Formula & Space group & System & Method & Calculated band gap [eV] \\
\hline
B2 IrAl & Pm-3m & at 8 GPa & vdW-DF-cx & 0.00 \\
Ta3ZnN & Cmcm & - & GGA-PBEsol & 0.00 \\
orthorhombic Sc4BiSe3 & Fmmm & - & MS-PBEl & 0.00 \\
cubic CsVN2 & Fd-3m & +1% uniaxial strain along [110] & r²SCAN & 0.75 \\
orthorhombic ordered K0.25Rb0.75LiTe & Fmm2 & - & HISS & 3.43 \\
trigonal Zr2TiWS8 & P-3m1 & - & HSE06+D3(BJ) & 0.00 \\
tetragonal Mn2Fe3Ni2 & I4mm & - & PBEsol+DMFT & 0.00 \\
rhombohedral ZrNbO4 & R-3m & +1% uniaxial strain along [0001] & WC & 0.00 \\